Calculated properties

TiN [Fm-3m], vacancy-mediated Al diffusion, on Ti's site, paired with a vacancy of Ti, rich limits set by the pure elements or spontaneous vacancies, ignoring other compounds by optB86b-vdW on r²SCAN geometries (remark: the same calculation in r2SCAN missed its lab check; diffusion in real samples may be far faster) -> Q with thermal equilibrium vacancies (Ti-rich limit) 6.20 eV, Q with thermal equilibrium vacancies (N-rich limit) 3.69 eV